{"formula": "bare cubic TaN(100), distorted", "case": "surface Ta atom (bonded to 5 N, and to O of the adsorbate; 0.7 Å below the adsorbate-free surface's top heavy atom; one of 2 alike) beside intact adsorbed acetylacetone (enol), coverage 0.65 per nm²", "xc": "PBEsol ΔSCF on r2SCAN+rVV10 geometries", "remark": "its lab check passed, but had no case like this; the thin slab distorts; the surface is metastable, as it has a lower form; the slab is probably too thin, so it may be 0.4 eV off; its calibration, in a metal, may not carry over; at best metastable, as a reacted form is lower", "Ta 4f7/2 core-electron binding energy (CEBE) from E_F on a scale anchored to one measured line [eV]": 23.93}
{"formula": "hydroxylated α-cristobalite SiO2(101) (single silanols, 4.9 OH/nm²)", "case": "Ta atom (in C6H19N3OTa; bonded to 3 N and O, and to O of the surface) of the adsorbed product of the step O-Ta(NMe2)4* + H2O → O-Ta(NMe2)3(OH)* + HNMe2 (earlier: Ta(NMe2)5 binds at O-H and loses NMe2 as HNMe2), adsorbate coverage of 0.61 per nm²", "xc": "HSE06 ΔSCF on r2SCAN+rVV10 geometries", "remark": "its lab check passed, but had no case like this; its calibration, in a metal, may not carry over; the product may have lower forms; less sure for a transition metal in a compound", "Ta 4f7/2 core-level binding energy (CLBE, from the surface's pre-adsorption vacuum level, aligned to one measured peak) [eV]": 30.72}